Computed values

Task: estimate the r2SCAN+U result for Mn3TeO6 [R-3, rhombohedral].
Answer: magnitude of the Mn spin magnetic moment with spin-orbit coupling 4.19 μ_B

Q: What does r2SCAN meta-GGA give for Ce3Pu2TaN6 [C2/m, monoclinic]?
A: The magnitude of the Ce spin magnetic moment with spin-orbit coupling is 0.06 μ_B, the magnitude of the Pu spin magnetic moment with spin-orbit coupling is 3.88 μ_B and the total spin moment (SOC included) is 0.12 μB per formula unit.

Task: estimate the r2SCAN meta-GGA result for Rb3Hg2F9 [P-3m1].
Answer: magnitude of the Hg spin magnetic moment with spin-orbit coupling 0.23 μ_B

Task: estimate the r2SCAN+rVV10 result for NpCl2F2 [P-1].
Answer: magnitude of the Np spin magnetic moment with spin-orbit coupling 2.48 μ_B

Task: estimate the r2SCAN+rVV10 result for CsMnPaSe3 [Cmcm, orthorhombic].
Answer: magnitude of the Mn spin magnetic moment with spin-orbit coupling 3.84 μ_B, magnitude of the Pa spin magnetic moment with spin-orbit coupling 0.94 μ_B and total spin moment (SOC included) 3.07 μB per formula unit

Q: What does r2SCAN+U give for CsCaNpBr6 [P-31c, trigonal]?
A: The magnitude of the Np spin magnetic moment with spin-orbit coupling is 3.65 μ_B and the total spin moment (SOC included) is 3.88 μB per formula unit.

Task: estimate the r2SCAN+U result for Na2Fe2NpO6 [Cm, monoclinic].
Answer: magnitude of the Fe spin magnetic moment with spin-orbit coupling 3.44 μ_B and magnitude of the Np spin magnetic moment with spin-orbit coupling 1.01 μ_B

Q: What does r2SCAN meta-GGA give for Mn2Pt8Zn [C2/m, monoclinic]?
A: The magnitude of the Mn spin magnetic moment with spin-orbit coupling is 3.98 μ_B.